rhombohedral Pt₃Te₄Se₂ (R3, no. 146) by r2SCAN+D3(BJ) -> density of states within about 0.4 eV of the Fermi energy 0.333 states/eV per atom, highest Gamma-point phonon wavenumber of the calculated cell 186.6 1/cm, ΔE_mix vs. P-3m1 PtSe₂ and P-3m1 PtTe₂ 15.20 meV atom⁻¹
CoNi2 (Fmmm) by PBEsol+SOC -> density of states within about 0.4 eV of the Fermi energy 1.212 states/eV per atom, maximum local spin moment 1.687 μB, magnitude of the largest atomic orbital magnetic moment 0.068 μB
BAl5N4P2 (P3m1) by r2SCAN+D4 -> density of states within about 0.4 eV of the Fermi energy 0.057 states/eV per atom
monoclinic Ti₂ZrY₃N₆ (C2/m, no. 12) by vdW-DF3-opt1 -> density of states within about 0.4 eV of the Fermi energy 0.315 states/eV per atom, ΔE_mix vs. R-3m YTiN₂ and R-3m YZrN₂ 14.75 meV atom⁻¹
tetragonal GaAlFe₂Ge₂ (P4mm, no. 99) by WC -> density of states within about 0.4 eV of the Fermi energy 0.610 states/eV per atom
Mg2CdSc6In3 (C2/m), +2.4% biaxial strain in the (100) plane, other dimensions held by HISS -> density of states within about 0.4 eV of the Fermi energy 0.513 states/eV per atom, energy relative to the unstrained structure 12.47 meV atom⁻¹, mean in-plane normal stress in the tension-positive convention 3.513 GPa
TaSn3S4Se4 (P3m1) by r2SCAN+D3(BJ) -> density of states within about 0.4 eV of the Fermi energy 0.241 states/eV per atom
Nb10CoRh (C2/m), +3% biaxial strain in the (100) plane by DFT (PBEsol) -> density of states within about 0.4 eV of the Fermi energy 0.989 states/eV per atom, energy relative to the unstrained structure 24.02 meV atom⁻¹, mean in-plane normal stress in the tension-positive convention 7.446 GPa